[LAK on r2SCAN geometries] InSb (space group F-43m) doped with 9.0×10²⁰ cm⁻³ Mg occupying 6.25% of the In sublattice, periodic doping, neutral charge state, lattice vectors held at pristine r2SCAN+rVV10 values, SOC off (remark: the same calculation in HSE06 missed its lab check): ΔE_BM (pristine host, rigid-band model, equal hole density) = 0.600 eV, plasma effective mass of holes (undoped host, rigid bands, same carrier density) = 0.405 m_0, bare plasma frequency ω_p of the pristine host under rigid-band p-type doping to the same carrier density = 1.75 eV
[TASK on r2SCAN geometries] In-site-doped In2O3 (Ia-3) with [Hf]/([Hf] + [In]) = 1.56% (4.8×10²⁰ cm⁻³), charge-neutral periodic doping, site bonded to 6 oxygen atoms, cell fixed to the undoped r2SCAN lattice, dopant site symmetry 2, no spin-orbit interaction (remark: the same calculation in HSE06 missed its lab check; another form is close in energy, and other methods may prefer it): ΔE_BM (pristine host, rigid-band model, equal electron density) = 0.768 eV, optical effective mass for the same electron doping modeled by a rigid Fermi-level shift in the undoped host = 0.345 m_0, unscreened plasma frequency ħω_p (rigid-band model of the undoped host, same electron density) = 1.38 eV